Simulation summary

1. K2NaSbO4 [I-4], (100) surface, 15.3 Å film: HISS+SOC ionisation energy 7.88 eV
2. ordered Mg0.5Cd0.5S(11-20) [R3m], 10.2 Å thick film: r²SCAN+D3(BJ)-ATM ionisation energy 6.31 eV
3. Hf3ZrTiSe10 [Cm], sheet, 2 layers: r²SCAN+D3(BJ) ionisation energy 5.77 eV
4. wurtsalt ZnZrN2(11-20) [P3m1], 9.8 Å thick film: HISS ionisation energy 5.16 eV